Au4Ba3P2 (C2/m)
functional: r2SCAN+rVV10
electronic DOS at the Fermi energy: 0.19 per eV per atom

MgSc2Y6 (P42/mnm)
functional: DFT-r2SCAN
electronic DOS at the Fermi energy: 0.97 per eV per atom